Simulation summary

Within PBEsol, monoclinic vanadium diphosphide (VP2) [C2/m] is found to have a formation energy from the elements of -0.74 eV/atom. Within HSE06, trigonal Mo4RuNb [P3m1] is found to have a mean atomic volume of 15.4 Å^3/atom. Sn4PbS2Se3 [Imm2] was studied in r²SCAN, where its mean atomic volume equals 27.1 Å^3/atom. Within HSE06, cubic InCu4Sc [F-43m] (+0.8% uniaxial strain along [001]) (remark: without LO-TO splitting) is found to have a top zone-centre optical mode of 291 cm⁻¹. Within HISS, tetragonal Hf4CB3 [P4/mmm] is found to have a calculated band-gap energy of 0.00 eV. Cd2SnSiAs4 [I-4] was studied in TASK, where its harmonic average of the effective mass of holes over crystal directions equals 0.181 m_0. monoclinic CdZn3Ca2Se2Te4 [C2] was studied in PET-OMat-S (machine-learned potential), where its mean atomic volume equals 32.8 Å^3/atom. PdP2 [C2/c] was studied in HSE06, where its length of lattice vector a equals 6.873 angstrom, its lattice parameter b equals 5.831 angstrom, its lattice constant c equals 5.859 angstrom, its ρ equals 5.585 g/cm^3, its mean nearest-neighbor separation equals 2.247 angstrom and its angle between the a and c axes of the conventional cell equals 121.5 °. As measured, it has a density of 5.631 g/cm³ (NiP2 type, calculated from the unit cell).